When gaseous PBr⁺ (doublet, cation of: phosphorus monobromide) is calculated with ωB97X-D3(BJ), the P–Br distance is 2.042 Å.
We ran ωB97X-D3(BJ) on gaseous PBr2⁻ (singlet, anion of: phosphorus dibromide) and found that its distance between the central P atom and a coordinating Br atom is 2.300 Å and its Br–P–Br angle is 99 degrees.
When gaseous PBr3 is calculated with PBE0-D3(BJ), the r(P-Br) between the central atom and the ligand is 2.221 Å, the IAO net atomic charge on the central phosphorus atom is 0.50 e and the Bader partial charge on the P centre is 1.01 e.
When gaseous PBr3⁺ (doublet, cation of: phosphorus tribromide) is calculated with ωB97X-D3(BJ), the distance between the central P atom and a coordinating Br atom is 2.111 Å and the Br–P–Br angle is 112 degrees.